We ran PBEsol on titanium atoms randomly occupying aluminum lattice sites in Al3Ti (space group I4/mmm) (Strukturbericht D0_22, 6.2 per 100 sites (8% on the Al sublattice), moments initially set parallel) (remark: relaxed without spin) and found that its minimum Ti–Ti nearest-neighbor distance is 2.68 angstrom, its d_min(Ti–Al) is 2.65 angstrom and its minimum Al–Al nearest-neighbor distance is 2.68 angstrom.